When CuAuSn [I4/mmm, tetragonal] (+1.5% biaxial strain in the (001) plane, other dimensions held) is calculated with DFT (PBEsol), the lowest q = 0 optical phonon frequency ν_opt (minus sign if imaginary) is 21.56 cm^-1.
When ScZrAl4 [F-43m, cubic] is calculated with MACE-MPA-0 (machine-learned potential), the cell volume per atom is 18.0 Å^3/atom.